First-principles data

formula	space group	case	functional	remark	highest zone-center phonon frequency [cm-1]
WZn2Ga intermetallic	P4/mmm, No. 123	-	r2SCAN	without LO-TO splitting	231
K2TlAsCl6	R3, No. 146	+1.6% biaxial strain parallel to (11-20), zero out-of-plane strain	PBEsol	without LO-TO splitting	249
ordered Nb2In0.5Al0.5C	P-6m2, No. 187	-	MACE-MPA-0 (machine-learned potential)	without LO-TO splitting	529
Al6P3AsSb2	P3m1, No. 156	[0001] axis strained uniaxially by -0.5%	r2SCAN	without LO-TO splitting	455